Computed values

Task: estimate the r2SCAN result for Cd_Al in zinc-blende AlP.
Answer: d_min(Cd–P), q = 0 2.49 Å, off-centre displacement of the Cd atom at charge 0 0.06 Å, d_min(Cd–P), q = -1 2.50 Å and off-centre displacement of the Cd atom at charge -1 0.04 Å